compound & case & theory & remark & result \\
\hline
an O vacancy near the interface of amorphous Al2O3 on amorphous InGa3Zn2O8 & 2.0 Å into the amorphous Al2O3 from interface 1 & TASK & one site in one model; includes a wider rearrangement of the stack; an unsure charge correction; a lower structure may be missing; the same calculation in HSE06 missed its lab check & transition level above valence band of amorphous InGa3Zn2O8 (+2/0) 2.54 eV \\
near-interfacial H_i defect in an a-HfO$_2$/a-InGa$_3$Zn$_2$O$_8$ stack & z = 6.0 Å into a-HfO$_2$ (z = 0 at interface 2), nearest bonded atoms 1 O at q = +1 and 2 Hf at q = -1 & r2SCAN & one site in one model; a metastable level in HSE06; the same calculation in HSE06 missed its lab check & transition level above valence band of amorphous InGa3Zn2O8 (0/-1) 0.93 eV \\